Simulation summary

Compound, Space group, System, Method, Volume [Å³/atom]
Ca1 Cr1 O1 S1, Cmc2₁, -, PBEsol, 16.3
Fe2CoGe, P4/mmm, -1% biaxial strain in the (100) plane, PBEsol, 11.3